Calculated properties

Q: What does HISS give for substitutional lanthanum (La_Hf) near the interface in an amorphous HfO2-on-InGaZn4O7 stack, both layers amorphous (at a depth of 0.8 Å in amorphous HfO2 from interface 1, 5-fold coordinated by O) (remark: one site in one model; a metastable level in HSE06; involves a charge at which the stack's own anions bond to each other; the same calculation in HSE06 missed its lab check)?
A: The thermodynamic transition level ε(+1/0) relative to the valence band maximum of amorphous InGaZn4O7 is 3.01 eV.